| Compound | Symmetry | Theory | Magnetic moment per atom [μ_B/atom] |
|---|---|---|---|
| Sr$_3$UO$_6$ (tristrontium uranate) | P2$_1$/c, no. 14 | r2SCAN+rVV10 | 0.0 |